With DFT (r2SCAN), we obtain for Mn3Fe5(11-20) surface (R-3m, No. 166) (thickness t = 6.1 Å) (remark: doubtful: the cells may be in different spin or electronic states, so their differences needn't come from the stated change) a magnetization M of 2.46 μB/atom.